First-principles data

With MS-PBEl, we obtain for ErV2 in P6/mmm a magnetic moment of 0.98 μB/atom. With HLE17, we obtain for AlWTiHf2N5 in Imm2 (+1% axial strain in the [010] direction) a density of states within about 0.2 eV of the Fermi level of 0.441 states/eV per atom. Calculations on W7Co6 in R-3m (+1.2% biaxial strain parallel to (10-10)) with PET-OMAD-S (machine-learned potential) yield an energy relative to the unstrained cell of 5.673 meV/atom and a mean in-plane stress, positive in tension of 5.750 GPa. Calculations on Ni8Zn5HgGe2 in Cmmm (+2.4% biaxial strain parallel to (001)) with SevenNet-0 (machine-learned potential) yield a volume of 12.9 Å³/atom. With PBEsol, we obtain for Hf3Co2Ir2Si5 in Pmm2 a volume of 16.0 Å³/atom. With r²SCAN+rVV10, we obtain for Sn7Ge5 in Cm a density of states within about 0.4 eV of the Fermi level of 0.369 states/eV per atom. With HISS, we obtain for Sr2AlNbO6 in Fm-3m (+0.75% biaxial strain parallel to (111)) a calculated band gap of 5.36 eV. Calculations on scheelite-type ZrSiO4 with PBEsol yield a calculated smallest direct gap of 4.320 eV. Calculations on InAl4P4As in Imm2 with SOGGA11 yield a formation energy of -0.63 eV/atom. With r2SCAN, we obtain for MgZn3S2Se2 in Fmm2 a calculated smallest direct gap of 2.444 eV. Calculations on AgPt in P4/mmm with PBEsol yield a density of 16.02 g/cm³, a mean distance to the nearest neighbour of 2.746 Å, a lattice constant a of 2.746 Å, a lattice constant c of 4.165 Å and a mean distance from the Pt site to its 12 nearest neighbours of 2.814 Å. Calculations on HgZn4Te5 in R3m (+1% uniaxial strain along [0001]) with Stillinger-Weber (force field) yield a volume of 29.5 Å³/atom. Calculations on Ag2TlO4 in I41/a with MACE-MPA-0 (machine-learned potential) yield a formation energy of -0.41 eV/atom. Calculations on CoPdAs in P4/nmm with r²SCAN+rVV10 yield a density of states within about 0.2 eV of the Fermi level of 0.210 states/eV per atom. With HSE06, we obtain for WFeRu6 in P4/mmm (+2.25% shear strain between [001] and [110]) (remark: not the ground state) a calculated band gap of 0.00 eV. Calculations on Mg2Hg2S3Se in R-3m with PET-OMat-S (machine-learned potential) yield a volume of 20.6 Å³/atom.